{"compound": "HF-induced splitting of Ge(OH)3-OGe(OH)3 (GeO2 model cluster) at its Ge–O bond under aqueous conditions", "system": "plus 2 explicit H2O, etchant conc. 1 M, proceeding associatively", "method": "ωB97M-V/SMD//B3LYP-D4", "remark": "this method missed its lab check", "free energy of the pre-reaction complex with respect to the isolated reactants at 25 °C [kJ mol⁻¹]": 14.3, "G(TS1) − G(separated reactants) for Ge–F bond formation with H transfer at 25 °C [kJ mol⁻¹]": 40.3, "Gibbs free energy of the first intermediate (adduct) relative to the separated reactants at 25 °C [kJ mol⁻¹]": 24.9, "Gibbs free energy of the second intermediate (adduct) relative to the separated reactants at 25 °C [kJ mol⁻¹]": 12.1, "Gibbs free energy of the product complex relative to the separated reactants at 25 °C [kJ mol⁻¹]": 14.0}